Computed values

## monoclinic PtPdTe2S2 (space group P2/m)
r²SCAN+rVV10 results
remark: doubtful: it includes the strain energy of another functional's geometry
E_f: -0.39 eV atom⁻¹

## wurtzite AlP (space group P63mc)
PBEsol results
calculated smallest direct gap: 2.330 eV
measured: AlP (zincblende, F-43m): smallest direct gap = 3.63 eV (at zone centre, extrapolated to 0 K)

## monoclinic Al3Ta3N8 (space group Pm), (001) biaxial strain, ε = +1.5%
r2SCAN results
me*: 1.09 m₀

## PtO2, sheet
PW91 results
electron affinity: 5.57 eV

## tetragonal ScYN2 (space group P4/mmm), in the unit cell of ScInN2
PBEsol0 results
remark: doubtful: the step to a band edge, which was taken from another method's bands, may not hold here
calculated band gap Eg: 1.47 eV

## PtCoGeSi (space group Pmc21)
PBE results
volume per atom: 14.3 Å³ per atom

## TiWO5 (space group Pm), at 7.5 GPa
PBEsol results
distance from W to its farthest first-shell neighbor: 2.080 Å
volume change: -4.410 %

## cubic ordered Sn0.875Si0.125 (space group P-43m)
LDA results
volume per atom: 32.2 Å³ per atom